Calculated properties

| crystal | symmetry | case | method | remark | isotropic ²⁹Si hyperfine coupling a [MHz] | axial ²⁹Si hyperfine coupling b (A∥ = a + 2b) [MHz] |
|---|---|---|---|---|---|---|
| Si | - | Nb<sub>i</sub>, charge 0, spin 1/2, about C3v symmetry, nucleus: Si with 4 Si at 2.35 to 2.36 Å, 6.09 Å from the atom with the most spin, mean of 6 alike | r²SCAN on HSE06 geometries | sensitive to the k-mesh; the isotropic part lacks core polarization | -7.26 | -0.57 |
| 3C-SiC | F-43m | Cl on C's site, 3C polytype, charge +2, spin 1/2, about Td symmetry, nucleus: Si with 3 C at 1.82 Å and 1 Cl at 2.31 Å, with the most spin, mean of 4 alike | PBEsol on HSE06 geometries | the cell is far too small for this state; the isotropic part lacks core polarization | -11.4 | -6.27 |